[r2SCAN+rVV10] bare ruthenium(0001), reaction Ru(EtCp)2 → C14H17Ru* + H* (by C-H scission; Ru(EtCp)2 = bis(ethylcyclopentadienyl)ruthenium) at a full inhibitor layer of isopropanol (bound by iPrOH → C3H7O* + ½ H2; 3.8 per nm²), cell footprint 1.57 nm² (remark: not checked against measurements; the inhibitors move aside, over an unknown barrier): reaction energy (from the separated reactants to the adsorbed products) = -0.43 eV
[RPBE//rev-vdW-DF2] MoO(OH)Br2* → MoOBr2* + OH* on Mo(321) (remark: this method puts whole depositions too far uphill; a pose with a barely broken bond is lower): reaction energy (each species adsorbed separately) = -0.61 eV